First-principles data

At the DFT (r2SCAN) level, La5Y3 (Pmmm) shows a logarithmic volume derivative of the magnetic moment of 2.94 and a K of 27.1 GPa.

At the DFT (r2SCAN) level, Cr11NiS16 (P-1) shows a logarithmic volume derivative of the magnetic moment of 0.47 and a K of 80.0 GPa.

According to DFT (r2SCAN), AlCo4Mn3 (I4/mmm) has a logarithmic volume derivative of the magnetic moment of 0.35 and a K of 201 GPa.

At the DFT (r2SCAN) level, Fe2Ga (P-62m) shows a logarithmic volume derivative of the magnetic moment of 0.50 and a K of 156 GPa.

According to DFT (r2SCAN), Sc4SnGeN (Cmcm) has a logarithmic volume derivative of the magnetic moment of 0.90 and a K of 95.5 GPa.

At the DFT (r2SCAN) level, Fe5Mn2Ta (I4/mmm) shows a logarithmic volume derivative of the magnetic moment of 0.84 and a K of 147 GPa.

At the DFT (r2SCAN) level, Ni3Cu (P63/mmc) shows a logarithmic volume derivative of the magnetic moment of 1.33 and a K of 202 GPa.

At the DFT (r2SCAN) level, Co3MnTi2 (P-3m1) shows a logarithmic volume derivative of the magnetic moment of 1.15 and a K of 165 GPa.

At the DFT (r2SCAN) level, FeMnSi2 (Fm-3m) shows a logarithmic volume derivative of the magnetic moment of 2.74 and a K of 261 GPa.

According to DFT (r2SCAN), W4ZnCu3O16 (P1) has a logarithmic volume derivative of the magnetic moment of 0.13 and a K of 98.0 GPa.

At the DFT (r2SCAN) level, Co4Fe (I4/mmm) shows a logarithmic volume derivative of the magnetic moment of 0.30 and a K of 209 GPa.

According to DFT (r2SCAN), Co6Nb3Si2 (Im-3m) has a logarithmic volume derivative of the magnetic moment of 6.96 and a K of 211 GPa.

According to DFT (r2SCAN), Pd7MnGe2 (I4/mmm) has a logarithmic volume derivative of the magnetic moment of 0.19 and a K of 156 GPa.

According to DFT (r2SCAN), RhLa4O7 (C2/m) has a logarithmic volume derivative of the magnetic moment of 0.14 and a K of 119 GPa.

According to DFT (r2SCAN), NiFe3 (R-3m) has a logarithmic volume derivative of the magnetic moment of 0.38 and a K of 194 GPa.

At the DFT (r2SCAN) level, Zn9Zr2La (R-3m) shows a logarithmic volume derivative of the magnetic moment of 0.45 and a K of 96.8 GPa.